Calculated properties

Task: estimate the SevenNet-0 (machine-learned potential) result for Ba3Ti2SnO9 (space group Pmm2, no. 25) (uniaxial strain ε = +0.8% along [100]).
Answer: volume 13.9 Å³/atom

Task: estimate the DFT-r2SCAN result for HfVO4 (space group Cmmm).
Answer: net magnetic moment 0.17 μB/atom